The reaction [C2H3O2]* + HfCl4 → Cl* + [C2H3O2]HfCl3* at a full inhibitor layer of acetic acid (bound by AcOH + OH* → C2H3O2* + H2O; 5.4 per nm²) on a-Al2O3 (7.2 OH/nm²) (1.11 nm² supercell) was studied in HSE06-D3(BJ)//r2SCAN+rVV10 (remark: not checked against measurements; one patch of a glass that a learned potential made; the reference layer relaxed to a lower form; the slab has a lower form), where its energy of the transition state with respect to the separated reactants equals 0.31 eV, its reaction barrier from the adsorbed state equals 2.15 eV and its ΔE, separated reactants → adsorbed products equals 0.30 eV.